First-principles data

We ran rev-vdW-DF2//r²SCAN+rVV10 on the reaction HfCp(NMe2)3 → Hf(C5H5)(NMe2)2* + NMe2* (opening one of the surface's Si-N bonds; HfCp(NMe2)3 = (cyclopentadienyl)tris(dimethylamido)hafnium) on F/NH-terminated amorphous Si3N4 (4.3 F nm⁻², 4.3 NH nm⁻²) (1.16 nm² surface unit cell) (remark: r2SCAN+rVV10 missed its lab check on barriers; a higher saddle may lie on the way; crowded by its periodic images; its edge-sharing tetrahedra may be unusually reactive; one patch of a glass that a learned potential made; the saddle covers only part of the step; the slab has a lower form) and found that its ETS − E(separated reactants) is -0.64 eV.

When an O atom (bonded to 1 In, 1 Ga and 1 Zn; 2.78 Å from the defect) at an O vacancy (charge +2; the missing O was bonded to 1 In, 1 Ga and 1 Zn; nearest metals Zn at 1.9 Å, In at 2.2 Å, Ga at 2.5 Å, Ga at 3.2 Å and Ga at 3.3 Å) in amorphous InGaZnO4 of low density (4.75 g/cm³) is calculated with DFT-r2SCAN (remark: not checked against measurements; a learned potential made the glass; without the cell's charged background, about 0.2 eV higher per unit of positive charge; with the core hole its sign may differ), the initial-state contribution to the O 1s binding energy shift from the average over O atoms in the defect-free film is 0.24 eV and the ΔEB(O 1s, initial state) with respect to the same site in the defect-free cell is 0.84 eV.

We ran r²SCAN+rVV10 on one H2O molecule in amorphous SiO2 with one OH group to six Si (modelled as Si36O75H6) (at one cell's lowest site, centred 2.41 Å from the nearest atom of the undisturbed glass, closest contact O to H 1.65 Å, at rest) (remark: the glass is a bond-switching model) and found that its harmonic vibrational frequency of the guest's highest mode with the glass atoms frozen is 3790 cm^-1, its ω_harm of the guest (2nd highest mode, fixed host) is 3550 cm^-1, its rigid-host harmonic frequency ω of guest mode 3 (in descending order of frequency) is 1610 cm^-1, its 4th highest harmonic normal-mode frequency of the gas species with the glass network fixed is 740 cm^-1, its 5th highest harmonic normal-mode frequency of the gas species with the glass network fixed is 460 cm^-1 and its 6th highest harmonic normal-mode frequency of the gas species with the glass network fixed is 390 cm^-1.

When the reaction Rh(CH3)(CO)2* → Rh(CO)2* + CH3* on Rh(111) is calculated with RPBE//rev-vdW-DF2 (remark: this method puts whole depositions too far uphill), the energy of reaction with all species adsorbed separately is 0.12 eV.

We ran r²SCAN ΔSCF on r²SCAN+rVV10 geometries on a C atom (in C5H13O2Si; bonded to 3 H and C) of reacted Si(nPr)(OMe)3 (split into C5H13O2Si (on Mo) and CH3O (on Mo)) on bare Mo(110) surface (adsorbed at a surface density of 0.65 × 10¹⁴ per cm²) (remark: its lab check passed, but had no case like this; other products may be lower) and found that its binding energy of the C 1s photoemission line (zero at the Fermi level, calibrated using one measured line) is 284.89 eV.

When an ordered monolayer of the thiol C11H24OS (R-SH → RS* + ½ H2, R = 11-hydroxyundecyl) on clean copper (100) surface (areal density 3.94 nm⁻², 1-molecule supercell) is calculated with rev-vdW-DF2 (remark: this kind of calculation missed its lab check; without the metal adatoms that real thiolates bind; such changes were mostly too negative), the work function shift ΔΦ on coating is -1.56 eV.

When the dissociation of gaseous LaBr into La and Br atoms is calculated with CCSD(T)//ωB97X-D3(BJ) (remark: not checked against measurements; includes a large, rough spin-orbit shift; a ground state's spin is unsure; spin-contaminated; an atom's spin-orbit lowering may be too small), the bond dissociation energy at 0 K is 4.34 eV.

When a Zn atom (bonded to 4 O; 3.93 Å from the defect) at an O vacancy (charge 0; the missing O was bonded to 1 In, 1 Ga and 2 Zn; nearest metals Ga at 1.7 Å, Zn at 1.7 Å, In at 1.8 Å, Zn at 2.3 Å and In at 3.4 Å) in amorphous In-Ga-Zn oxide (In:Ga:Zn = 1:1:2) is calculated with DFT-r2SCAN (remark: not checked against measurements; a learned potential made the glass; with the core hole its sign may differ), the initial-state contribution to the Zn 1s binding energy shift from the average over Zn atoms in the defect-free film is -0.38 eV and the ΔEB(Zn 1s, initial state) with respect to the same site in the defect-free cell is -0.07 eV.